amorphous SiO2 with 4.1 OH per nm², O atom (in CH5OSi; bonded to H and Si; accepting an H bond from O) of the adsorbed product of the step O-SiHMe(OEt)* + H2O → O-SiHMe(OH)* + EtOH (earlier: SiHMe(OEt)2 binds at O-H and loses OEt as EtOH), coverage 0.69 per nm² by PBEsol ΔSCF on r2SCAN+rVV10 geometries (remark: its lab check passed, but had no case like this; one small patch, and a learned potential made the glass; the surface is metastable, as it has a lower form; the product may have lower forms) → core-level O 1s binding energy (from the vacuum level of the adsorbate-free surface, calibrated to one measured line) 538.69 eV, core-level O 1s binding-energy shift (relative to the substrate's own line) 0.52 eV
fluorinated monoclinic HfO2(-111) with a surface F density of 18.3 × 10¹⁴ cm⁻², O atom (bonded to C) of intact adsorbed CoCp(CO)2, surface coverage 0.76 nm⁻² by PBEsol ΔSCF on r2SCAN+rVV10 geometries (remark: its lab check passed, but had no case like this; the surface is metastable, as it has a lower form; a bond of the surface opens) → core-level O 1s binding energy (from the vacuum level of the adsorbate-free surface, calibrated to one measured line) 539.40 eV, core-level O 1s binding-energy shift (relative to the substrate's own line) 1.57 eV